{"formula": "orthorhombic ordered In0.875Ga0.125As", "sg": "Pmm2, orthorhombic", "case": "selenium replacing arsenic (Se_As) (site 5 of 6), 1 in 16", "xc": "PBEsol+D3(BJ)", "remark": "doubtful: it includes the strain energy of another functional's geometry", "substitution energy [eV]": 0.00}
{"formula": "stannite copper cadmium tin selenide", "sg": "I-42m, tetragonal", "case": "vanadium replacing tin, 1 in 4", "xc": "PBEsol", "substitution energy [eV]": 0.00}